First-principles data

crystal; system; functional; remark; result
single-layer PtSe2 stacked on polar single-layer Ga2S3 with the α-In2Se3 structure; 1×1/1×1 stacking, polar layer strained to match, polarization pointing toward PtSe2 on its tetrahedral side; r2SCAN+rVV10; not checked against measurements; "Ev(PtSe2) − Ev(polar layer) 0.012 eV; EV − E_vac for PtSe2 (E_vac taken beneath the polar layer) -7.292 eV; conduction band offset of PtSe2 relative to the polar layer -0.456 eV; conduction band minimum of PtSe2 relative to the vacuum level below the polar layer -5.702 eV"
monolayer ZrS2 on a polar monolayer of α-In2Se3-type Ga2Se3; 1×1 on 1×1 cells, the polar layer strained to fit, the polar layer's dipole away from ZrS2, which lies on its sixfold side; rev-vdW-DF2 with spin-orbit coupling; not checked against measurements; "Ev(ZrS2) − Ev(polar layer) -0.699 eV; EV − E_vac for ZrS2 (E_vac taken beneath the polar layer) -5.349 eV; conduction band offset of ZrS2 relative to the polar layer -0.554 eV; conduction band minimum of ZrS2 relative to the vacuum level below the polar layer -4.297 eV"
amorphous Al2O3/amorphous In3GaZn2O8 heterostructure; interface #1; HISS; "one small model of the interface; the same calculation in HSE06 missed its lab check"; "valence-band-edge difference, amorphous In3GaZn2O8 minus amorphous Al2O3 -0.09 eV; conduction band minimum of amorphous Al2O3 relative to the conduction band minimum of amorphous In3GaZn2O8 3.41 eV"
amorphous HfO2/amorphous Al2O3 heterostructure; interface #1; HISS; "one small model of the interface; the same calculation in HSE06 missed its lab check"; "valence-band-edge difference, amorphous HfO2 minus amorphous Al2O3 0.23 eV; conduction band minimum of amorphous Al2O3 relative to the conduction band minimum of amorphous HfO2 -0.08 eV"